Formula	Symmetry	System	Functional	Remark	Result
ZnNi2Co	#123	-	HSE06	-	density of states within about 0.2 eV of the Fermi level 0.274 states/eV per atom; spin polarisation near the Fermi level -27.49 %; largest spin moment on one atom 2.133 μB
Ag2NiPd9	#123	under biaxial strain of -1% in the (001) plane	TM	-	theoretical band gap 0.00 eV
PtBaSi3	#107	under biaxial strain of -4.5% in the (001) plane	PET-OMAD-S (machine-learned potential)	without LO-TO splitting	highest zone-center phonon frequency 359 cm⁻¹
Y5P	#166	-	optPBE-vdW	-	density of states within about 0.2 eV of the Fermi level 1.266 states/eV per atom
Ga2Na2SeTe3	#42	biaxially strained by +2.4% in the (010) plane, cell otherwise fixed	PBEsol	-	hole mass (harmonic mean over directions) 0.497 m_e; energy relative to the unstrained cell 5.837 meV/atom; mean in-plane stress, positive in tension 1.534 GPa
Ni2CrCd5O8	#123	-	r2SCAN	-	volume 12.0 Å³ per atom
OsTl2	Fddd	-	PET-OMAD-S (machine-learned potential)	doubtful	shear modulus (Hill average) 25.06 GPa; Young's modulus (Hill average) 67.82 GPa; Poisson's ratio (Hill average) 0.353; longitudinal speed of sound in a polycrystal 2.795 km/s; transverse speed of sound in a polycrystal 1.331 km/s; elastic Debye temperature 155.8 K
AsCl3	#14	under 8 GPa pressure	TM	-	theoretical smallest direct gap 2.896 eV